First-principles data

With ωB97M-V//r²SCAN+rVV10, we obtain for the etch reaction NiCl2(s) + 2 PMe3(g) → NiCl2(PMe3)2(g) of bulk NiCl2 [R-3m] (remark: only r2SCAN+rVV10 has a lab check's verdict; another spin state is close in energy) an overall reaction energy per atom removed of -0.29 eV. With HSE06-D3(BJ)//r²SCAN+rVV10, we obtain for the reaction Hf* + 4 F* + Hacnac(g) → Hf vacancy + HfF3(acnac)(g) + HF(g) (acnac = 4-iminopent-2-en-2-olate) at a top Hf atom (originally bonded to 6 F) on HfF4(100) (1.52 nm² cell) (remark: r2SCAN+rVV10 missed its lab check on which materials etch) an overall reaction energy per atom removed of 2.97 eV. Calculations on the reaction Zr* + 4 F* + 3 Al(CH3)3(g) → Zr vacancy + ZrF(CH3)3(g) + 3 AlF(CH3)2(g) at a top Zr atom (originally bonded to 6 F) on amorphous ZrF4 (1.39 nm² cell) with r²SCAN+rVV10 (remark: this method missed its lab check on which materials etch; one site of one small amorphous model) yield an overall reaction energy per atom removed of 3.90 eV. With r²SCAN+rVV10, we obtain for the reaction Ga* + 3 F* + 3 HCOOH(g) → Ga vacancy + Ga(HCOO)3(g) + 3 HF(g) at a top Ga atom (originally bonded to 3 F and 2 O) on fluorinated β-Ga₂O₃(010) with 11.6 F/nm² (1.37 nm² cell) (remark: this method missed its lab check on which materials etch; the surface is metastable, as it has a lower form) an overall reaction energy per atom removed of 4.24 eV. With HSE06-D3(BJ)//r²SCAN+rVV10, we obtain for the reaction Al* + 3 F* + 3 HBr(g) → Al vacancy + AlBr3(g) + 3 HF(g) at a top Al atom (originally bonded to 3 F and 3 O) on F-terminated α-Al₂O₃(0001) (10.2 F/nm²) (in a rebuilt form of the surface, 1.37 nm² cell) (remark: r2SCAN+rVV10 missed its lab check on which materials etch; the starting site has a lower form; the surface has many rebuilt forms, and lower ones may exist) an overall reaction energy per atom removed of 4.92 eV. With rev-vdW-DF2//r²SCAN+rVV10, we obtain for the reaction Zn* + 2 F* + CH3OH(g) → Zn vacancy + ZnF(OCH3)(g) + HF(g) at a top Zn atom (originally bonded to 5 F) on ZnF2(110) (1.65 nm² cell) (remark: r2SCAN+rVV10 missed its lab check on which materials etch) an overall reaction energy per atom removed of 3.42 eV. With HSE06-D3(BJ)//r²SCAN+rVV10, we obtain for the etch reaction CuCl(s) + CNCH3(g) → CuCl(CNCH3)(g) of CuCl(s) [F-43m] (remark: only r2SCAN+rVV10 has a lab check's verdict) an overall reaction energy per atom removed of 0.25 eV. With HSE06-D3(BJ)//r²SCAN+rVV10, we obtain for the reaction Al* + 3 F* + 2 SiI4(g) → AlFI2(g) + 2 SiFI3(g) at the added Al atom (originally bonded to 5 F) on α-AlF3(01-12) with one added AlF3 unit (1.92 nm² cell) (remark: r2SCAN+rVV10 missed its lab check on which materials etch) an overall reaction energy per atom removed of 2.85 eV. With rev-vdW-DF2//r²SCAN+rVV10, we obtain for the etch reaction LaF3(s) + 3 C2H6(g) → La(C2H5)3(g) + 3 HF(g) of LaF₃(s) [P-3c1] (remark: only r2SCAN+rVV10 has a lab check's verdict) an overall reaction energy per atom removed of 12.19 eV. With HSE06-D3(BJ)//r²SCAN+rVV10, we obtain for the etch reaction ZnO(s) + 2 HCl(g) + NH3(g) → ZnCl2(NH3)(g) + H2O(g) of ZnO(s) [P63mc] (remark: only r2SCAN+rVV10 has a lab check's verdict) an overall reaction energy per atom removed of -0.95 eV. Calculations on the etch reaction ZrF4(s) + 3 CH4(g) → ZrF(CH3)3(g) + 3 HF(g) of bulk ZrF4 [C2/c] with r²SCAN+rVV10 yield an overall reaction energy per atom removed of 10.03 eV. With HSE06-D3(BJ)//r²SCAN+rVV10, we obtain for the reaction Hf* + 4 F* + SiBr4(g) → Hf vacancy + HfF3Br(g) + SiFBr3(g) at a top Hf atom (originally bonded to already come out onto the surface, 6.3 Å from its site, and has 6 F) on surface-fluorinated monoclinic HfO₂(-111) (F coverage: 18.3 atoms/nm²) (in a rebuilt form of the surface, 1.31 nm² cell) (remark: r2SCAN+rVV10 missed its lab check on which materials etch; the surface has many rebuilt forms, and lower ones may exist; the surface is metastable, as it has a lower form) an overall reaction energy per atom removed of 2.34 eV. Calculations on the reaction Mg* + 2 Cl* + 2 H(Me2amd)(g) → Mg vacancy + Mg(Me2amd)2(g) + 2 HCl(g) (Me2amd = N,N'-dimethylacetamidinate) at a top Mg atom (originally bonded to 5 Cl) on MgCl₂(10-14) (1.56 nm² cell) with ωB97M-V//r²SCAN+rVV10 (remark: r2SCAN+rVV10 missed its lab check on which materials etch) yield an overall reaction energy per atom removed of 4.04 eV. Calculations on the reaction Sc* + 3 F* + Al(CH3)3(g) → Sc vacancy + ScF2(CH3)(g) + AlF(CH3)2(g) at a top Sc atom (originally bonded to 6 F) on sixfold-coordinated site on ScF₃(100) (1.62 nm² cell) with ωB97M-V//r²SCAN+rVV10 (remark: r2SCAN+rVV10 missed its lab check on which materials etch; includes a rearrangement of the surface; the vacancy's form may be peculiar to r2SCAN+rVV10) yield an overall reaction energy per atom removed of 5.04 eV. Calculations on the reaction Cu* + H(Me2amd)(g) → Cu(Me2amd)(g) + 0.5 H2(g) (Me2amd = N,N'-dimethylacetamidinate) at the added Cu atom (originally bonded to 3 Cu) on Cu(111) + adatom (1.37 nm² cell) with r²SCAN+rVV10 (remark: not checked against measurements) yield an overall reaction energy per atom removed of 2.41 eV. Calculations on the reaction Ru* + 2 HCl(g) + 3 CO(g) → RuCl2(CO)3(g) + H2(g) at the added Ru atom (originally bonded to 3 Ru) on Ru(0001) + adatom (1.57 nm² cell) with r²SCAN+rVV10 (remark: not checked against measurements) yield an overall reaction energy per atom removed of -4.16 eV.